First-principles data

At the HSE06, of the electrons alone, at long wavelengths level, SrGeTeO6 [#149] shows a n_max − n_min of 0.145 and a refractive index (RI) of 1.759.
According to HSE06, on the structure from r2SCAN, of the electrons alone, at long wavelengths, Y2Mn2O7 [#227] has a n_max − n_min of 0.000 and a refractive index (RI) of 2.470.
At the r2SCAN, of the electrons alone, at long wavelengths level, scandium tantalate (ScTaO4) [#15] shows a n_max − n_min of 0.150 and a refractive index (RI) of 2.211.
According to HSE06, on the structure from r2SCAN, of the electrons alone, at long wavelengths, NdFeO3 [Pnma] has a n_max − n_min of 0.025 and a refractive index (RI) of 2.266. In the lab, it shows a size of the birefringence of 0.08 (single crystal, at 0-2.0 THz, between a and c axes, negligible temperature dependence, THz time-domain spectroscopy).
At the r2SCAN, of the electrons alone, at long wavelengths level, spinel ZnGa2O4 [Fd-3m] shows a n_max − n_min of 0.000 and a refractive index (RI) of 1.960. When it is measured, the refractive index is 1.948 (spinel, single crystal, at 600 nm, ellipsometry).
At the r2SCAN, of the electrons alone, at long wavelengths level, Zr3SnO8 [P-43m] shows a n_max − n_min of 0.000 and a refractive index (RI) of 2.237.